First-principles data

Compound, Space group, Theory, Permittivity at 633 nm (ε1), Permittivity at 633 nm (ε2)
Ga1 Ir2 Zr2, "Immm, No. 71", r2SCAN, -0.48, 13
Pt1 Rh1 Se4, "P2/m, No. 10", r²SCAN+rVV10, 7.2, 19